[GAM] WCo5 (10-10) surface (space group P-62m), 7.5 Å slab: net magnetic moment μ = 1.10 Bohr magnetons per atom
[DFT (PBEsol)] LaScPt2Ge2 (space group P-3m1) (remark: without LO-TO splitting): highest optical phonon frequency at Γ = 239 1/cm
[HISS] Mg2TaN3, (100) film, about 10 Å thick ({11-20} on the underlying hexagonal axes): calculated band gap = 4.31 eV
[r²SCAN+rVV10] CoNiCu3Al5 (110) surface (space group P4mm), 6.2 Å slab: calculated band gap = 0.00 eV
[r2SCAN meta-GGA] YSc2InN4 (space group Pmmm): cell length a = 3.295 angstrom, b lattice parameter = 4.701 angstrom, cell length c = 6.518 angstrom
[r²SCAN+D4] AgNCO (space group R-3), neutral C on the N site (CN), supercell of 24 atoms: M_tot per cell = 1 μ_B, maximum site-projected spin moment = 0.192 μ_B
[DFT (PBEsol)] Y2IrGe (space group P21/m): heat of formation = -0.87 eV per atom
[r²SCAN+SOC] La2Zn3Al6 (space group P31m), Lu substituting for La (LuLa), substituted fraction x = 1/6 (remark: doubtful: it includes the strain energy of another functional's geometry): ΔE_sub = 0.79 eV
[r2SCAN meta-GGA] HfAs (space group R3m), Zr substituting for Hf (ZrHf) (site 2 of 2), substituted fraction x = 1/14: DOS near EF (about ±0.4 eV) = 0.263 states/eV per atom
[GAM] TaNb7N12 (space group Pm) (remark: doubtful: it includes the strain energy of another functional's geometry): Ta2N3–Nb2N3 mixing energy (Pnma endmembers as reference) = -1.033 meV per atom
[DFT (PBEsol)] MoZnInF6 (space group P312), neutral interstitial Zn (Zn_i), supercell of 27 atoms: maximum host-atom displacement = 0.338 angstrom
[TASK] SiC (space group R3m), 2D slab, 2 monolayers: effective mass of electrons = 0.44 m₀
[PET-OMAD-S+D3(BJ) (machine-learned potential)] Cd2ZnS2Se (space group Cm), neutral Cd on the Zn site (CdZn) (site 1 of 2), 24-atom supercell, referenced to the pure elements: ΔEf = 0.31 eV
[DFT (PBEsol)] Ge2BiSbSe5 (space group Cm), neutral Bi on the Sb site (BiSb), 36-atom supercell, referenced to the pure elements: ΔEf = -0.21 eV
[r2SCAN meta-GGA] GaB2As3 (space group Cm): GH = 90.56 GPa, Young's modulus (Voigt–Reuss–Hill average) = 213.7 GPa, νH = 0.180, isotropic aggregate VP = 6.590 km/s, transverse sound velocity vt of the polycrystalline aggregate = 4.116 km/s, Debye temperature from elastic wave velocities = 531.7 K
[MACE-MPA-0 (machine-learned potential)] Sc4Rh2CuZn (space group R-3m): bulk modulus B = 98 GPa
[HSE06 hybrid DFT] Zr4RuAlC2 (space group P-6m2), (11-20) surface, 8.1 Å film: work function = 3.06 eV
[HSE06 hybrid DFT] Li2BaSiSSe3 (space group Cm), Cl substituting for S, 1 in 8 (remark: doubtful: a label or description may not fit the structure that was computed): average nearest-neighbor distance at the doped site = 2.447 angstrom
[rMS-RPBEl] HfTa5Mo6 (space group Immm), neutral O interstitial (O_i), 24-atom supercell, referenced to the pure elements (remark: doubtful: it includes the strain energy of another functional's geometry): ΔEf = -2.33 eV
[BLYP+D3(BJ)-ATM] Ge3P4 (space group P-43m), B substituting for Ge (BGe), substituted fraction x = 1/24: ΔE_sub = 0.66 eV
[r²SCAN+D3(BJ)-ATM] I4InLiO12, Ti-on-I substitution (site 2 of 2) in a sheet, site fraction 1/8 (remark: doubtful): IP = 7.25 eV
[HSE06 hybrid DFT] InSnI3 (space group R-3), neutral vacancy on the Sn sublattice (VSn), supercell of 30 atoms (remark: doubtful): calculated max. energy gap near EF = 1.206 eV
[r2SCAN meta-GGA] Y3AuAl3Si2 (space group P-62m), (10-10) surface, 12.0 Å film: nearest-neighbor distance averaged over all atoms = 2.737 angstrom, slab thickness d between the centres of the outermost atoms = 10.92 angstrom, minimum atomic pair distance r_min = 2.588 angstrom
[r2SCAN meta-GGA] Sc9ZrAl2 (space group P4/mmm), Si substituting for Al (SiAl), substituted fraction x = 1/4: DOS near EF (about ±0.4 eV) = 1.272 states/eV per atom
[DFT-LDA] In7N3P3As (space group Cm): DOS near EF (about ±0.4 eV) = 0.054 states/eV per atom
[vdW-DF3-opt1] Mg2TiRh4In (space group P4/mmm), neutral vacancy on the In sublattice (VIn), 32-atom supercell, referenced to the pure elements (remark: doubtful: it includes the strain energy of another functional's geometry): ΔEf = 3.75 eV
[optPBE-vdW] Pt5Pd2Zn (space group I4/mmm): DOS near EF (about ±0.4 eV) = 1.048 states/eV per atom
[r2SCAN meta-GGA] SnGe9Si2 (space group Cm), As substituting for Ge (AsGe) (site 4 of 9), substituted fraction x = 1/27 (remark: doubtful): ΔE_sub = 0.59 eV
[r2SCAN meta-GGA] SrInB2O6 (space group R-3), Cd substituting for In (CdIn), substituted fraction x = 1/4: DOS near EF (about ±0.4 eV) = 0.438 states/eV per atom
[r²SCAN+rVV10] Cs2MoOBr5 (space group I4mm), N substituting for O (NO), substituted fraction x = 1/4: calculated max. energy gap near EF = 0.778 eV, calculated highest occupied to lowest unoccupied eigenvalue gap = 0.388 eV
[PBEsol+D3(BJ)] Ga3AlBAs5 (space group Imm2): effective mass of electrons = 0.10 m₀
[r²SCAN+rVV10] ε-FeSi, Rh substituting for Fe (RhFe), substituted fraction x = 1/32 (remark: doubtful: it includes the strain energy of another functional's geometry): ΔE_sub = -1.33 eV